Computed values

Within RPBE at r2SCAN's lattice, the Sn_Ga-H_i complex in gallium arsenide (GaAs) (charge 0, C3v symmetry, local vibrational mode: the 2nd highest of 2, a bend or wag of H across its bond to Sn, 2-fold degenerate) is found to have a harmonic frequency calculated in the 64-atom host supercell with one k-point of 709 cm⁻¹. Within ωB97M-V/SMD//B3LYP-D4, the third intermediate in the aqueous cleavage of the Zr-N bond of Zr(OH)3-NHZr(OH)3 (a cluster model of the oxidised surface of a nitride of Zr) by H2O2 (keeping its O-O bond) (3 further explicit waters, etchant at 1 mol/L, a path on which the metal first binds the new group; at this point: with the bond whole and a new group other than water on the metal) is found to have a Zr-N WBO (bond to leaving group) of 0.35, an IAO charge on the central Zr atom of 1.64 e and an IAO atomic charge on the departing N atom of -0.97 e. A Zn atom (bonded to 3 O; to 4 O without the defect; 3.89 Å from the defect) at an O vacancy holding two H (charge 0; as two H on metals; the missing O was bonded to 1 In and 2 Ga; nearest metals Ga at 2.1 Å, Ga at 2.4 Å, In at 2.5 Å, Ga at 2.9 Å and Ga at 3.3 Å) in amorphous InGaZnO_x (In/Ga/Zn molar ratio 1/4/1) was studied in r2SCAN (remark: not checked against measurements; a learned potential made the glass; with the core hole its sign may differ), where its initial-state zinc 1s core-electron binding energy minus its mean value in the film without defects equals 0.11 eV and its change in the atom's initial-state Zn 1s binding energy on introducing the defect equals -0.27 eV. Within a mean-field microkinetic model on rev-vdW-DF2 (worse than guessing on published processes), thermal ALD of Mo on Mo(110) from MoCp(CO)2(NO), then O2, then H2 (doses: 10 Pa for 2 s then 100 Pa for 10 s then 100 Pa for 10 s, with 5 s purges) (remark: this model missed its lab check; the model has no sink for the precursor's carbon, so any that stays limits growth; saturation is unsure, as dense layers rebuild the surface; no growth of Mo, with solid MoO2 favoured; that may be false, as this functional puts deposition too far uphill) is found to have a net per-cycle Mo growth at 100 °C of 0.00 atoms/nm² and a net per-cycle Mo growth at 200 °C of 0.00 atoms/nm². Within PBE0-D3(BJ) on r2SCAN+rVV10 geometries, the reaction Si-N + HCl → Si-Cl + H-N of one molecule with one Si-N bond in amorphous SiOCN network in which 11% of the atoms are hydrogen (simulation cell Si40O40N18C10H14) (mean over 3 typical bonds) (remark: the same calculation in r2SCAN+rVV10 missed its lab check on reaction energies; the glass is a bond-switching model; many such bonds gave no path; at some sites the attacked bond doesn't fully break) is found to have a ΔE_rxn (vs. free molecule + empty glass, negative = favourable) of 0.91 eV. the reaction IrH(PF3)4(g) + Al(CH3)3(g) → IrAl(s) + 4 PF3(g) + C2H6(g) + CH4(g) was studied in rev-vdW-DF2 (remark: this method missed its lab check, putting depositions too far uphill), where its ΔE_rxn (electronic) equals -1.15 eV, its Gibbs reaction energy at 200 °C, all gases at 1 bar each equals -3.80 eV, its Gibbs reaction energy at 300 °C, all gases at 1 bar each equals -4.33 eV and its Gibbs reaction energy at 400 °C, all gases at 1 bar each equals -4.84 eV. The band of the rock of NH2 bonded to Si (mixed with the Si-N stretch of NH2 bonded to Si; motion of the slab's own bonds; 8 modes per cell) at the reacting site before the step N-H* + HfCl4 → N-HfCl3* + HCl on SiO2(101) (α-cristobalite, 4.9 NH2/nm²) (1.6 nm² cell) was studied in r2SCAN+rVV10 (remark: one of several forms of this termination), where its fraction of the band's vibrational character from the assigned motion equals 70 %. the gas-phase ion-pair formation e⁻ + AlMe2(NMe3) → AlMe(NMe3)⁺ + CH3⁻ + e⁻ was studied in r2SCAN-D4//ωB97X-D3(BJ) (remark: not checked against measurements), where its thermochemical threshold at 0 K equals 8.28 eV. Within ωB97M(2) with measured sublimation enthalpies and rev-vdW-DF2's formation energy of the solid, the reaction MoOCl4(g) + 5 SiH4(g) → MoSi2(s) + 2 SiCl2(g) + SiO(g) + 10 H2(g) (remark: the same calculation in ωB97M-V missed its lab check) is found to have a ΔH_rxn(298 K) of -1.03 eV. the I–Ba pair (neutral atoms, isolated) (lowest electronic state found, relative to the separate atoms) was studied in scalar-relativistic PBE0 (remark: not checked against measurements), where its potential energy of interaction with the atoms 1.4 Å apart equals 85.29 eV, its potential energy of interaction with the atoms 1.5 Å apart equals 61.33 eV, its potential energy of interaction with the atoms 1.6 Å apart equals 44.54 eV, its potential energy of interaction with the atoms 1.8 Å apart equals 22.13 eV, its potential energy of interaction with the atoms 2 Å apart equals 9.552 eV and its potential energy of interaction with the atoms 2.2 Å apart equals 2.819 eV. Within a mean-field microkinetic model on rev-vdW-DF2 (worse than guessing on published processes), thermal ALD of TaSi2 on Si-terminated TaSi2(10-12) from Ta((CH3)3CN)(N(CH3)2)3, then Si3H8 (doses: 10 Pa for 2 s then 100 Pa for 10 s, with 5 s purges) (remark: this model missed its lab check; growth from the precursor alone may be false; the model has no sink for the precursor's carbon, so any that stays limits growth; saturation is unsure, as dense layers rebuild the surface; no growth of TaSi2, with solid Si3N4 favoured; that may be false, as this functional puts deposition too far uphill; not yet steady) is found to have a net per-cycle Si growth at 400 °C of 0.057 atoms/nm² and a net per-cycle Ta growth at 400 °C of 0.029 atoms/nm². Within CCSD(T)//PBE0-D3(BJ), the gas-phase reaction SbI3 + H2O → SbI2(OH) + HI (remark: not checked against measurements; the barrier from the reactants' complex may be much higher) is found to have an enthalpy of activation at 298 K (one step, relative to separated reactants) of 68.2 kJ/mol. a Pca2_1 ZrO2 (011) slab in vacuum (8 cation layers) (polar axis c, with 3 H2O taken up on each face per 38 Å² cell) was studied in r2SCAN on r2SCAN+rVV10 geometries (remark: the same calculation in r2SCAN+rVV10 missed its lab check; includes the effect of the field from its faces' net charge; rough, as the bare film leaves this phase), where its E_ads per H2O on the clean slab (negative if exothermic) equals -1.040 eV. Within r2SCAN+rVV10//rev-vdW-DF2, an adsorbed NH layer on N-terminated ε-phase TaN(10-11) (1.12 nm² cell) (remark: not checked against measurements; the surface itself rearranges; lies above a mixture of thinner and denser layers in rev-vdW-DF2) is found to have a ΔEf per adsorbate at 10.7 nm^-2 vs. NH3(g) and H2(g), mean of -0.04 eV. Within r2SCAN with semicore states, an In atom (bonded to 6 O at 2.06 to 2.35 Å) in amorphous oxide of In and Zn in the atomic ratio 5:1 (defect-free, quenched sample 1) (remark: such values missed their lab check, which had only other elements; a learned potential made the glass) is found to have a ¹¹⁵In quadrupolar coupling constant C_Q of 167 MHz. The etch step (*Ge)SiCl3 + *Ge-Cl → *Ge-*Ge + SiCl4(g) (SiCl4 leaving, with a neighbour's Cl; once the site has reacted with 2 Cl2; Ge in place of three of the site's Si neighbours) on Si(100)-(2×1) passivated with one Cl per dimer atom (two per dimer) (1.18 nm² cell) was studied in r2SCAN+rVV10 (remark: includes the strain of a crowded layer), where its ZPVE correction to the reaction barrier equals -0.02 eV. Within r2SCAN+rVV10, Si2H6 adsorbed on amorphous InGaZnO4 with 6.9 OH per nm² (coverage 0.86 per nm², reacted: split into SiH4 (unbound) and SiH2 (on O), 1 Si-Si and 1 Si-H bonds opened and 1 Si-H bond formed) (remark: not checked against measurements; electrons probably enter the slab's conduction band, so it's sensitive to the cell and method; one small patch, and a learned potential made the glass; the surface is metastable, as it has a lower form; other products may be lower) is found to have an E_ads for reactive adsorption from the gas phase (negative if exothermic) of -0.97 eV. A surface Ir atom (bonded to 9 Ir, and to I of the adsorbate; 1.2 Å below the adsorbate-free surface's top heavy atom) beside intact adsorbed SiH2I2 on Ir(111)-(2×2)-O (θ = 1/4, fcc sites) (coverage 0.98 per nm²) was studied in r2SCAN ΔSCF on r2SCAN+rVV10 geometries (remark: its lab check passed, but had no case like this; at best metastable, as a reacted form is lower), where its iridium 4f7/2 electron binding energy below the Fermi level after calibration against a single experimental peak equals 60.40 eV, its EB(Ir 4f7/2) − EB(substrate Ir 4f7/2) equals -0.41 eV, its initial-state contribution to the Ir 4f7/2 core-level shift relative to the substrate peak equals -0.52 eV and its final-state term of ΔEB(Ir 4f7/2) relative to the substrate peak equals 0.11 eV. Within HSE06+rVV10 on r2SCAN+rVV10 geometries, individual Na atom on a free-standing 1H-MoSe2 monolayer in which O occupies one Se site of the upper Se plane (remark: not checked against measurements) is found to have a crossing barrier from the upper face to the lower face, with the landed adatom as initial state of 5.14 eV and an out-of-plane diffusion barrier across the sheet from the bottom side, from the landing site of 4.67 eV. A Hf atom (bonded to 4 O at 2.02 to 2.30 Å, 1 C at 2.06 Å and 1 N at 2.19 Å; bonded to the added C; 2.3 Å into the monoclinic HfO2(010) from the electrode's outer plane) at C on O's site (2.2 Å into the monoclinic HfO2(010) from the electrode's outer plane) in a stack of monoclinic HfO2(010) between TiN(001) electrodes was studied in LAK ΔSCF on r2SCAN geometries (remark: atoms' shifts narrowly missed their lab check; one small model of the interface; the stack has a lower, rebuilt form; includes a wider rearrangement of the stack; without the defect, a final state screened by an electron from the metal, up to 1 eV under the poorly screened one; the frozen core made Hf's shifts 21% too large in test molecules), where its Hf 4f core-level shift relative to the same atom in the defect-free structure equals -1.01 eV. Within transition-state theory with Eckart tunneling on ωB97M-V//ωB97X-D3(BJ), the gas-phase silylation Al(CH3)3 + SiHCl3 → Al(SiCl3)(CH3)2 + CH4 (remark: not checked against measurements) is found to have a decadic logarithm of the fraction of reactive collisions in the infinite-pressure limit at 100 °C of -21.8, a decadic logarithm of the fraction of reactive collisions in the infinite-pressure limit at 200 °C of -18.4, a decadic logarithm of the fraction of reactive collisions in the infinite-pressure limit at 300 °C of -16.1 and a decadic logarithm of the fraction of reactive collisions in the infinite-pressure limit at 400 °C of -14.4. Within RPBE//rev-vdW-DF2, the reaction Al(C2H5)I* → AlI* + C2H5* on Al-terminated θ-CuAl2(001) (remark: this method puts whole depositions too far uphill) is found to have an energy of reaction with all species adsorbed separately of 0.22 eV. Within PBEsol, Ta segregated to the coincidence interface between Mo(001) and TiN(001) (one solute atom per 0.79 nm², matched at 8:9 surface cells, rotated by 45°, TiN strained by -0.7% and -0.7%) (remark: the same calculation in r2SCAN missed its lab check; an idealized interface, with no sites tried inside the TiN) is found to have a Rice-Wang embrittlement energy per solute atom, signed negative for embrittlers and positive for cohesion enhancers, solute ending up on the TiN fracture surface of 5.30 eV. Within PBE0-D3(BJ)//ωB97M-V, the gas-phase reaction PbEt4 → PbHEt3 + C2H4 (remark: not checked against measurements) is found to have an enthalpy of activation, ΔH‡, at T = 298 K for one step of 268.3 kJ/mol.